First-principles data

[RPBE] RuIrP (F-43m), (100) surface: adsorption energy of N by RPBE = -1.00 eV, adsorption energy of O by RPBE = -0.07 eV, adsorption energy of N less that of O by RPBE = -0.93 eV
[RPBE] Na₂LiAu₃ (#194), (0001) slab: adsorption energy of N by RPBE = 2.34 eV
[RPBE] LaNiCu (#187), (10-11) slab: adsorption energy of N by RPBE = -0.63 eV
[RPBE] SmNi₂Ge₂ (#139), (0 0 1) slab: adsorption energy of N by RPBE = -0.21 eV